In<sub>6</sub>P<sub>3</sub>AsSb<sub>2</sub> [Pm] / PBEsol / theoretical density: 5.301 g/cc / average nearest-neighbor distance ⟨d<sub>NN</sub>⟩: 2.602 Å / cell parameter a: 7.504 Å / unit-cell parameter b: 4.329 Å / c-axis lattice parameter: 10.61 Å / conventional unit cell angle β: 90.11 deg
CsPbIBr2 [P4/mmm] / GW (G₀W₀@PBE) / computed E<sub>gap</sub>: 1.95 eV
Al3B4N7 [Cm], at 2 GPa / PBE0 / computed minimum direct energy gap: 5.290 eV
TaMoS4, sheet / PBEsol / cell parameter a: 3.233 Å / unit-cell parameter b: 5.608 Å / average nearest-neighbor distance ⟨d<sub>NN</sub>⟩: 2.415 Å / separation of the outermost nuclei along the surface normal: 3.116 Å / shortest S–neighbor distance in the first coordination shell: 2.411 Å / longest S bond length in the first coordination shell: 2.451 Å
BaPbZr<sub>2</sub>O<sub>6</sub> [Pmm2] / RPBE (remark: doubtful: it includes the strain energy of another functional's geometry) / enthalpy of formation: -2.71 eV/atom
AlSi<sub>2</sub>TaO<sub>8</sub> [I-4m2] / LDA (remark: doubtful: the cell is unstable against strain in DFT) / C11: 232.9 GPa / C12: 350.9 GPa / C13: 174.2 GPa / C33: 486.3 GPa / C44: 83.55 GPa
Li<sub>2</sub>TaNbO<sub>6</sub> [C2/c] / PBEsol / energy per atom referenced to the C2/m atomic arrangement: 0.431 meV per atom
Sc<sub>2</sub>InGaO<sub>6</sub> [R3], -2% [0001] uniaxial strain / PBEsol / cell parameter a: 5.290 Å / c-axis lattice parameter: 13.88 Å / theoretical density: 5.488 g/cc / average nearest-neighbor distance ⟨d<sub>NN</sub>⟩: 2.012 Å / shortest O–neighbor distance in the first coordination shell: 1.957 Å / longest O bond length in the first coordination shell: 2.261 Å